First-principles data

harmonic transition-state theory on r2SCAN+rVV10//rev-vdW-DF2 run on elementary step SiBr₂Cl* + * → SiBr₂* + Cl* on C54-TiSi₂(111) with Si termination (remark: the same calculation in rev-vdW-DF2 missed its lab check on barriers) finished: log10(kf/s⁻¹) at 200 °C = 10.2, log10(kf/s⁻¹) at 300 °C = 10.6, log10(kf/s⁻¹) at 400 °C = 10.9, log₁₀(k_−1/s⁻¹), reverse step, per site with θ = 1 for each reacting adsorbate, T = 300 °C = 10.9